Computed values

r2SCAN+rVV10 predicts that TiO₂ crystallized in the anatase phase (Imma phase under -0.5% (100) epitaxial strain) (remark: not checked against measurements) has a mean distance between titanium and its coordinating neighbours of 1.942 Å, a length of the shortest bond to any titanium atom of 1.920 Å, a CN_eff(Ti) of 6, a Δr_max(Ti) from the ideal site of 0.01 Å and a Δr_max(O) from the ideal site of 0.01 Å.